First-principles data

1. Li₂RuWO₆ in R3, rhombohedral: r²SCAN+U density 6.57 g/cm³, energy above competing phases 79 meV/atom, states at Fermi level 0.22 per eV per atom
2. Ca₂Mn₂As₂PH in Cmcm, orthorhombic: DFT (r2SCAN) density 3.80 g/cm³, energy above competing phases 49 meV/atom, cohesive energy 3.63 eV/atom
3. CaMgRh₂O₅ in Cmcm, orthorhombic: DFT (r2SCAN) density 6.07 g/cm³, energy above competing phases 65 meV/atom, cohesive energy 5.10 eV/atom
4. Sr₅C₂Te in Cm, monoclinic: DFT (r2SCAN) density 3.14 g/cm³, energy above competing phases 151 meV/atom, cohesive energy 3.74 eV/atom, states at Fermi level 0.59 per eV per atom
5. PbMnZrO₅ in Pbam, orthorhombic: r²SCAN+U+rVV10 density 6.85 g/cm³, energy above competing phases 101 meV/atom
6. K2O in C2/m: DFT (r2SCAN) density 2.11 g/cm³, energy above competing phases 209 meV/atom, cohesive energy 2.47 eV/atom [measured: K2O (Fm-3m): cohesive energy 2.73 eV per atom; K2O (phase not stated): density 2.32 g/cm³ (293 K, cubic)]
7. Ba₂MnF₇ in P1̄, triclinic: r²SCAN+U density 4.85 g/cm³, energy above competing phases 1 meV/atom
8. Cu₅AgP₂ in R3m, rhombohedral: r²SCAN+rVV10 density 7.03 g/cm³, energy above competing phases 164 meV/atom, cohesive energy 3.79 eV/atom, states at Fermi level 0.43 per eV per atom
9. La3O4 in R-3m: DFT (r2SCAN) density 6.76 g/cm³, energy above competing phases 80 meV/atom, cohesive energy 6.74 eV/atom, states at Fermi level 0.33 per eV per atom
10. Ag4NiTe4 in P-3m1: r²SCAN+rVV10 density 7.25 g/cm³, energy above competing phases 154 meV/atom, cohesive energy 3.05 eV/atom, states at Fermi level 0.51 per eV per atom
11. Mg₂WSe₅ in P2, monoclinic: r²SCAN+rVV10 density 4.97 g/cm³, energy above competing phases 92 meV/atom, cohesive energy 4.08 eV/atom
12. In₄C in P4̄3m, cubic: DFT (r2SCAN) density 6.90 g/cm³, cohesive energy 2.83 eV/atom, states at Fermi level 0.411 per eV per atom